Simulation summary

| formula | symmetry | system | theory | remark | surface energy σ [J m-2] |
|---|---|---|---|---|---|
| B2NP | No. 26 | (110) slab, 10.0 Å film | hybrid DFT (HSE06) | - | 0.45 |
| Zn2ZrF8 | C2/m | (001) surface, 8.5 Å film | DFT (r2SCAN) | - | 0.18 |
| AuSbSn2 | No. 166 | (11-20) slab, 6.3 Å film | r2SCAN+SOC | doubtful: it includes the strain energy of another functional's geometry | 0.55 |
| V4AlC2P | P-6m2 | (11-20) surface, 4.4 Å film | hybrid DFT (HSE06) | doubtful: it includes the strain energy of another functional's geometry | 2.74 |
| ordered Cd0.4Zn0.6S | No. 8 | (010) slab, 7.8 Å film | Stillinger-Weber (force field) | - | 1.06 |
| BaCoO5Ta | No. 15 | (010) slab, 9.5 Å film | HSE03 | doubtful: it includes the strain energy of another functional's geometry | 1.51 |
| InS4Sc8 | No. 87 | (101) slab, 10.3 Å film | hybrid DFT (HSE06) | doubtful: it includes the strain energy of another functional's geometry | 1.30 |
| Rh4Ni5 | I4/mmm | (100) surface, 15.5 Å film | r2SCAN+rVV10 | doubtful: it includes the strain energy of another functional's geometry | 2.88 |
| BaSn2Zn | No. 63 | (001) slab, 7.1 Å film | DFT-PBEsol | - | 0.65 |
| AsScSr | No. 139 | (100) slab, 4.4 Å film | DFT (r2SCAN) | - | 0.81 |
| Ba2CaSeO6 | Fm-3m | (110) surface, 8.7 Å film | DFT (r2SCAN) | - | 1.34 |
| Ir5Mo | No. 12 | (010) slab, 3.8 Å film | PET-MAD-S 1.6 (machine-learned potential) | - | 3.02 |